DFT (LDA) run on InGa2As2Sb (11-20) surface [#156], 4.2 Å film (remark: doubtful: it includes the strain energy of another functional's geometry) finished: surface energy = 0.54 J/m²
DFT-PBE run on Co2ZrSi2 (1 0 0) surface [#139], 9.3 Å film finished: surface energy = 2.71 J/m²
WC run on ordered Sc0.5In0.5N (10-10) surface [#166], 4.7 Å film (remark: doubtful: it includes the strain energy of another functional's geometry) finished: surface energy = 2.57 J/m²
PET-OMAD-S (machine-learned potential) run on NaAuPb (1 1 0) surface [#69], 7.3 Å film finished: surface energy = 0.52 J/m²
DFT-PBE run on Sc3In2N5 [C2/m], (110) surface, 9.1 Å film (remark: doubtful: it includes the strain energy of another functional's geometry) finished: surface energy = 2.04 J/m²
DFT-r2SCAN run on LaAu [Cmcm], (010) surface, 11.4 Å film (remark: doubtful: it includes the strain energy of another functional's geometry) finished: surface energy = 0.77 J/m²
DFT-PBE run on CdHgSSe (11-20) surface [#160], 6.5 Å film finished: surface energy = 0.24 J/m²
DFT (LDA) run on K2ClI [R-3m], (11-20) surface, 9.1 Å film finished: surface energy = 0.28 J/m²
DFT-PBEsol run on Hf4ZrN5 [Immm], (010) surface, 4.5 Å film finished: surface energy = 1.72 J/m²
DFT-PBE run on ordered PtGe0.5Si0.5 (1 0 0) surface [#31], 3.7 Å film finished: surface energy = 0.86 J/m²
EAM (force field) run on CuAl5 (1 0 0) surface [#65], 7.9 Å film finished: surface energy = 1.02 J/m²
PET-OMat-S (machine-learned potential) run on ScTaGa2As2 [F222], (110) surface, 8.8 Å film finished: surface energy = 0.51 J/m²
DFT-PBEsol run on Ta2NbSi6 (0 0 1) surface [#21], 13.1 Å film finished: surface energy = 2.65 J/m²
PET-OMat-S (machine-learned potential) run on PtTe2 [P-3m1], (10-10) surface, 14.0 Å film finished: surface energy = 0.56 J/m²
PBEsol+D3 run on akimotoite (magnesium metasilicate) [#148], (0001) surface, 18.3 Å film (remark: doubtful: it includes the strain energy of another functional's geometry) finished: surface energy = 1.71 J/m²
CHGNet 0.3.0 (machine-learned potential) run on fcc titanium (1 1 0) surface, 5.7 Å film finished: surface energy = 0.99 J/m²; vs experiment: Ti (phase not stated): mean surface energy 1.69 J/m² (at the melting point)
DFT-PBEsol run on TiRuNiAl (1 1 0) surface [#99], 6.4 Å film finished: surface energy = 2.14 J/m²
PBE+D4 run on monoclinic bismuth trioxide (0 1 0) surface, 8.1 Å film (remark: doubtful: it includes the strain energy of another functional's geometry) finished: surface energy = 0.58 J/m²
EAM (force field) run on hcp Ni [P63/mmc], (10-10) surface, 8.6 Å film finished: surface energy = 1.73 J/m²; vs experiment: Ni (Fm-3m): mean surface energy 1.73 J/m²
SevenNet-l3i5 (machine-learned potential) run on anatase iridium dioxide (1 1 0) surface [#141], 6.8 Å film finished: surface energy = 1.17 J/m²
EAM (force field) run on ordered W0.75Mo0.25 (0 1 0) surface [#65], 4.5 Å film finished: surface energy = 2.46 J/m²
PET-OMAD-S (machine-learned potential) run on digallium tritelluride (Ga2Te3) [#166], (11-20) surface, 8.1 Å film finished: surface energy = 0.21 J/m²
PBE+D3 run on potassium phosphide (K3P) [#194], (0001) surface, 20.3 Å film (remark: doubtful: it includes the strain energy of another functional's geometry) finished: surface energy = 0.32 J/m²
MACE-MPA-0 (machine-learned potential) run on NiAl2 (0 0 1) surface [#71], 8.0 Å film finished: surface energy = 1.30 J/m²